Calculations on YAgSe<sub>2</sub> (C2/m, No. 12) with PET-MAD-S 1.6 (machine-learned potential) yield a volume of 26.3 Å^3/atom.
Calculations on Ru<sub>4</sub>CoAu<sub>4</sub> (I4/mmm, No. 139) ((100) biaxial strain, ε = -2.4%) with HISS yield a magnetic moment of 1.21 μ_B/atom.
With DFT (LDA), we obtain for Mn2Ga2Se5 (P-3m1) (remark: not the ground state) a volume of 20.7 Å^3/atom.
Calculations on ordered Mg<sub>0.25</sub>Hg<sub>0.75</sub>S (C2/m, No. 12) (cell parameters taken from MgHg<sub>3</sub>Se<sub>4</sub>) with evGW0@r2SCAN yield a theoretical energy gap of 1.74 eV.
Calculations on TaWCo<sub>4</sub>Al<sub>2</sub> (P4/mmm, No. 123) with TPSS (remark: doubtful) yield a volume of 12.8 Å^3/atom.
With DD-r2SCANH, we obtain for C<sub>8</sub>H<sub>5</sub>ClN<sub>4</sub> (P-1, No. 2) a theoretical minimum direct band gap of 5.377 eV.
With GAM, we obtain for Y6Co4AgAu (I4/mmm) (remark: doubtful) a formation energy of -0.07 eV atom⁻¹.
Calculations on Mg<sub>2</sub>LaAs<sub>2</sub> (P-3m1, No. 164) ((0001) biaxial strain, ε = +3%) with DFT-PBEsol yield a theoretical energy gap of 0.00 eV.